Computed values

PtCu2Zn [P4/mmm], (100) surface, ending in half a plane of CuZn over PtCu by r²SCAN → surface energy 1.94 J/m2
(001) Mg₃PdGa₃ surface [C2/m, monoclinic], terminated by MgGa over Ga by r²SCAN → tensile surface stress averaged over directions 1.6 N/m
InSb₀.₇₅₆As₀.₂₄₄ [F4̄3m, cubic], random solid solution by r2SCAN+rVV10 → volume 33.0 Å³/atom
AgGaSiSe4 [I-4], Mg on Ga's site by r2SCAN+rVV10 with HSE06 band edges → transition level above valence band (0/-1) 0.14 eV, transition level below conduction band (0/-1) 2.50 eV
SiO₂, diffusion of interstitial zinc, α-quartz, charge state 0 by CCSD(T) embedded in RPA+ (remark: this method missed its lab check) → migration barrier (along [0 0 1]) 0.07 eV
(010) ZnSeO₃ surface [Pbca, orthorhombic], terminated by O over Se by r²SCAN → surface energy 0.52 J/m2
SiSe2 [I-42d], As on Si's site, in the growth that favours it most by r2SCAN+rVV10 with HSE06 band edges (remark: further charges may be stable) → formation energy with Fermi level in mid gap 0.88 eV
SrGeO₃ [P1̄, triclinic], fluorine at the oxygen position (F_O), 2i position, fractional coordinates 0.04, 0.41, 0.4 by r2SCAN with HSE06 band edges → emission width at 300 K (hole capture at charge -1) 0.77 eV
Cd₃BeS₄ [I4̄2m, tetragonal], sulfur-on-cadmium antisite defect (S_Cd), at (0, 0, 0), Wyckoff 2a by r2SCAN with HSE06 band edges (remark: further charges may be stable) → emission width at 300 K (hole capture at charge -1) 0.48 eV
(101) tetragonal CaCl₂ surface, terminated by Cl over Ca, from the bulk band edges by HSE → electron affinity 1.45 eV
CuPdSbS₃ [P2₁2₁2₁, orthorhombic], fluorine at the sulfur position (F_S), at (0.22, 0.13, 0.91), Wyckoff 4a by r2SCAN with HSE06 band edges (remark: further charges may be stable) → zero phonon line (hole capture at charge -1) 0.86 eV, relaxation energy (hole capture at charge -1) 0.32 eV, mean phonon energy (hole capture at charge -1) 9 meV, lower bound on the Huang Rhys factor (hole capture at charge -1) 36.5, classical barrier to nonradiative capture (hole capture at charge -1) 0.23 eV, emission peak if radiative (hole capture at charge -1) 0.54 eV
YCuSe₂ [P2/m, monoclinic], hydrogen interstitial (Hᵢ) by HSE → transition level above valence band (+1/-1) 0.84 eV, transition level below conduction band (+1/-1) 0.77 eV
enargite-type Cu₃PSe₄, copper monovacancy (V_Cu), at (0, 0.15, 0), Wyckoff 2a by r2SCAN with HSE06 band edges → transition level above valence band (0/-1) 0.04 eV, transition level below conduction band (0/-1) 1.02 eV
SrSnF₆ [Fm3̄m, cubic], fluorine monovacancy (V_F) by r2SCAN with HSE06 band edges → transition level above valence band (+1/0) 5.16 eV, transition level below conduction band (+1/0) 2.93 eV, transition level above valence band (0/-1) 6.32 eV, transition level below conduction band (0/-1) 1.77 eV
(010) Nd₃Ni₂Sn₇ surface [Cmmm, orthorhombic], terminated by half a plane of NdSn over 2 Sn by r²SCAN → outer atoms move out from slab middle (Sn) -0.30 Å, outer atoms move out from slab middle (Nd) -0.34 Å
β-Ca₃Al₂N₄, nitrogen interstitial (Nᵢ), in the growth regime where the defect forms most readily by r2SCAN with HSE06 band edges → formation energy with Fermi level in mid gap 2.75 eV